formula & case & functional & remark & log10 of the rate of crossing the barrier in s⁻¹ (from the gas at 1 Torr, per free site, 25 °C) & log10 of the rate of crossing the barrier in s⁻¹ (from the gas at 1 Torr, per free site, 250 °C) & log10 of the rate of crossing the barrier in s⁻¹ (from the gas at 1 Torr, per free site, 600 °C) & log10 of the rate constant of crossing the barrier in s⁻¹ (from the adsorbed state, 25 °C) & log10 of the rate constant of crossing the barrier in s⁻¹ (from the adsorbed state, 250 °C) \\
\hline
dimerized Si$_{0.5}$Ge$_{0.5}$(100)-(2×1) with all dimer atoms singly capped by hydrogen & etch step (*GeH)(*Si)2SiH + Cl2(g) → (*Si)2SiHCl + *GeHCl (Cl2 breaking the Si-Ge dimer bond), reactant geometry at Si: r(Si–H) = 1.49, r(Si–Si) = 2.35 and 2.36, r(Si–Ge) = 2.46 Å, scissile bond 2.46 Å, A$_{cell}$ = 1.22 nm² & transition-state theory on HSE06-D3(BJ)//r²SCAN+rVV10 with a ωB97M-V cluster correction & r2SCAN+rVV10 missed its lab check on barriers; a lower path may exist; for an etchant aimed at that atom, though a free one may go elsewhere; one random arrangement of the alloy & -9.3 & -4.0 & -1.0 & -2.4 & 4.0 \\